First-principles data

Task: estimate the PBEsol result for a (110)-oriented film of Ru4CuAl5 (thickness ≈ 9 Å, indexed as {310} in the underlying cubic cell, Pt substituted for the outermost Ru).
Answer: density of states within about 0.2 eV of the Fermi level 0.463 states/eV per atom

Q: What does r2SCAN give for the (11-20) surface of CuGaTe2 in P3m1 (8.5 Å film)?
A: The ionization energy is 4.76 eV.

Task: estimate the rMS-RPBEl result for a (100)-oriented BaMnRuP2 surface in I-4m2 (7.8 Å thick film).
Answer: density of states within about 0.2 eV of the Fermi level 0.498 states/eV per atom, spin polarisation near the Fermi level -15.36 % and largest spin moment on one atom 3.329 μB

Q: What does r2SCAN give for a (10-11)-oriented Cr2Rh2C surface in R-3m (9.3 Å thick film) (remark: doubtful)?
A: The density of states within about 0.2 eV of the Fermi level is 0.846 states/eV per atom, the spin polarisation near the Fermi level is 8.60 % and the largest spin moment on one atom is 2.334 μB.

Task: estimate the PBEsol+DMFT result for a (10-10)-oriented film of Ti6SnSb2 (thickness: approx. 12 Å, indexing: ordered cell, substitution: Ta for outermost Ti).
Answer: largest lasting moment of a d shell in the paramagnet 0.341 μB, largest instantaneous moment of a d shell 1.701 μB and mass enhancement of the quasiparticles 1.264

Task: estimate the r2SCAN result for K2LiSb in Cmcm.
Answer: lattice constant a 10.54 Å, lattice constant b 8.639 Å and lattice constant c 6.266 Å

Task: estimate the r2SCAN+SOC result for the neutral Ca_{Rh} defect in Ca2RhN2 in I4/mmm (25 atoms per supercell, pure elements as reference).
Answer: formation energy 0.18 eV

Task: estimate the r2SCAN result for the Ni_{Pt} defect (next to 5 Al and 7 Pt) in Pt5Al3 in Pbam (1 out of 20).
Answer: substitution energy 0.49 eV

Q: What does MACE-MPA-0 (machine-learned potential) give for Cd3Zn2Se2Te3 in R3m (remark: without LO-TO splitting)?
A: The highest zone-center phonon frequency is 198 cm-1.

Task: estimate the SevenNet-l3i5 (machine-learned potential) result for a (001)-oriented Sr2P surface in Fd-3m (6.2 Å thick film).
Answer: surface energy 0.36 J/m2

Task: estimate the HSEsol result for a (110)-oriented TiCu8 surface in I4/mmm (10.9 Å thick film) (remark: doubtful: it includes the strain energy of another functional's geometry).
Answer: surface energy 1.46 J/m2

Q: What does rev-vdW-DF2 give for Ca2CuGe2 in C2/m?
A: The density of states within about 0.4 eV of the Fermi level is 0.348 states/eV per atom.